Simulation summary

According to r2SCAN, interstitial O next to interstitial O in 4H-SiC (P63mc) (remark: O_i–O_i(+2) can rearrange into a lower defect) has a transition level above valence band (+2/0) of 0.12 eV.
At the r2SCAN+rVV10 with HSE06 band edges level, a S vacancy in monoclinic K₃PaSn₂S₆ (C2/m) (Wyckoff position 4i (0.26, 0, 0.71), at the chemical potential limit that most favours the defect) (remark: further charges may be stable) shows a formation energy with Fermi level in mid gap of 2.44 eV.
According to r2SCAN, monoclinic Y₃BiO₃ (100) (C2/m) (O-terminated, with YBi beneath) has a surface energy of 0.77 J/m².
According to r2SCAN, a (001) slab of tetragonal AlN (aluminium nitride) (P4₂/mnm) (AlN-terminated, with AlN beneath, from the bulk band edges) has an ionization potential of 6.12 eV. In the lab, AlN (P63mc) shows an ionisation energy of 9.5 eV (air-exposed epitaxial film, unchanged after sputter and anneal, synchrotron ARUPS).
At the r2SCAN level, a dilute Pt solute in alpha-titanium aluminium carbide 312 (remark: it replaces Al) shows a heat of solution at saturation of 1.32 eV and a change of volume of -1.1 Å³ per solute atom.
According to r2SCAN, trigonal La₂NiPd₃Ga₂ (101̄1) (P3m1) (Ga-terminated, with La beneath) has a work function of 3.21 eV.
According to r2SCAN+rVV10, monoclinic V₂O₅ (divanadium pentoxide) (P2₁/m) has a layer thickness between outermost nuclei of 7.01 Å, a layer spacing in the crystal of 7.04 Å and a shortest contact between layers of 2.83 Å.
According to r2SCAN with HSE06 band edges, Cu on the Sr site in trigonal SrCu₂GeS₄ (P3₂21) (remark: further charges may be stable) has a transition level above valence band (0/-1) of 0.03 eV, a transition level below conduction band (0/-1) of 2.36 eV, a transition level above valence band (-1/-3) of 1.99 eV and a transition level below conduction band (-1/-3) of 0.39 eV.
At the PBE0 level, C on O's site next to In on Ga's site in beta-Ga2O3 (C2/m) (remark: C_O–In_Ga(+4) may not be converged) shows a binding energy (positive if they attract) (C_O(+4) + In_Ga(0) → C_O–In_Ga(+4)) of -0.46 eV.
According to r2SCAN, the (100) surface of CuNbF6 (Fm-3m) (ending in F over CuNbF4, from the bulk band edges) has an ionization potential of 5.19 eV.
At the r2SCAN level, a (010) slab of orthorhombic Ag₃(NO₃)₂(N₃) (Cmc2₁) (N-terminated, with NO₄ beneath) shows a surface energy of 0.24 J/m².
At the r2SCAN+rVV10 with HSE06 band edges level, a Te substitutional on Sb in cubic Ba₂AgSb (Fm3̄m) (under the most favorable growth conditions for the defect) shows a formation energy with Fermi level at valence band top (charge +1) of 0.77 eV and a formation energy with Fermi level at valence band top (charge 0) of 1.25 eV.
According to HSE06, N on O's site next to interstitial H in rhombohedral LaAlO3 (R-3c) has a binding energy (positive if they attract) (between neutral defects) of 4.96 eV.
At the r2SCAN level, a neutral N vacancy in tetragonal Cr₃AsN (I4/mcm) (N-rich limit) shows a defect formation energy of 2.79 eV.
At the r2SCAN level, orthorhombic SnGeO₄ (Cmmm) shows a volume of 10.7 Å³ per atom.
According to PBE0, W on Hf's site next to a vacancy of Zr in HfZrO4 (Pc) (an ordered alloy) (remark: some electrons of W_Hf–v_Zr(-8) may be the host's own; W_Hf–v_Zr(-8) may not be converged; the host may rearrange around W_Hf–v_Zr(-8); some electrons of W_Hf(-4) may be the host's own; v_Zr can rearrange into a lower defect; a level of W_Hf–v_Zr may be missing) has a binding energy (positive if they attract) (W_Hf(-4) + v_Zr(-4) → W_Hf–v_Zr(-8)) of -1.40 eV.
At the r2SCAN+rVV10 level, tetragonal BaMg₂Bi₂ (101) (I4/mmm) (terminated by half a plane of Ba, with Mg beneath) shows a surface energy of 0.69 J/m².
According to r2SCAN with HSE06 band edges, a Be substitutional on B in monoclinic YBS₃O₁₂ (C2/c) (remark: further charges may be stable) has an emission width at 300 K (electron capture at charge 0) of 0.89 eV.
According to r2SCAN+U, orthorhombic GdTi₂O₅ (100) (Pbam) (terminated by 2 O, with Gd beneath) has a surface energy of 1.12 J/m².
At the r2SCAN level, the (11-20) surface of LaRhSn (P-62m) (ending in 2 La over Sn) shows a work function of 2.82 eV.
According to HSE06, tetragonal dimagnesium cobalt pentahydride (101) (Mg₂H₃-terminated, with 2 H beneath, from the bulk band edges) has an electron affinity of 2.13 eV.
According to r2SCAN+rVV10 with HSE06 band edges, Si on the S site in monoclinic SiS₂ (silicon(IV) sulfide) (P2₁/c) (Wyckoff 4e, x = 0.23, y = 0.61, z = 0.51) (remark: further charges may be stable) has a unpaired electrons (charge +4) of 0.00, a unpaired electrons (charge +3) of 1, a unpaired electrons (charge +2) of 0.00, a unpaired electrons (charge +1) of 1, a unpaired electrons (charge 0) of 0.00 and a unpaired electrons (charge -1) of 1.
At the r2SCAN level, monoclinic CsTa(PO₄)₂ (112̄) (C2/m) (terminated by 2 O, with O beneath, from the bulk band edges) shows an ionization potential of 8.22 eV.
According to r2SCAN+rVV10, rhombohedral As₂Se₂S (0001) (R3̄m) (Se-terminated, with As beneath, from the bulk band edges) has an electron affinity of 4.59 eV.
At the r2SCAN with HSE06 band edges level, moganite (SiO2) (C2/c) (remark: only lower bounds) shows a p type limit above valence band of 0.26 eV.
According to r2SCAN, tetragonal MgCo₂Si (100) (P4/mmm) (terminated by half a plane of MgSi, with 2 Co beneath) has a tensile surface stress averaged over directions of 1.8 N/m.
At the r2SCAN+rVV10 level, trigonal YbMg₂Bi₂ (101̄1) (P3̄m1) (Mg-terminated, with Bi beneath) shows a surface energy of 0.55 J/m².
According to r2SCAN+rVV10, monoclinic Sb₃AsTe₆ (102̄) (P2₁/m) (Te-terminated, with Te and Te beneath, from the bulk band edges) has an electron affinity of 4.51 eV.
At the r2SCAN level, an Al substitutional on Si complexed with an Al substitutional on Si in orthorhombic Si₂N₂O (disilicon dinitride oxide) (Cmc2₁) shows a transition level above valence band (0/-1) of 0.33 eV and a transition level above valence band (-1/-2) of 1.41 eV.
At the r2SCAN+rVV10 with HSE06 band edges level, a Mg vacancy in rhombohedral Mg₂P₂Se₆ (R3̄) (remark: further charges may be stable) shows a unpaired electrons (charge +1) of 1, a unpaired electrons (charge 0) of 0.00, a unpaired electrons (charge -1) of 1 and a unpaired electrons (charge -2) of 0.00.
According to r2SCAN, orthorhombic BiMg₂VO₆ (010) (Cmcm) (terminated by 2 O, with V beneath) has a surface energy of 1.17 J/m².
At the HSE06 level, rhombohedral Cu₃VSeS₃ (101̄1) (R3m) (terminated by half a plane of Cu, with 2 S beneath, from the bulk band edges) shows an electron affinity of 3.00 eV.